Calculated properties

## Cs2PdI2F4 in C2/m, -0.5% axial strain in the [010] direction
PBE results
remark: doubtful: the cell may not be fully relaxed
⟨ε_⊥⟩: 0.156 %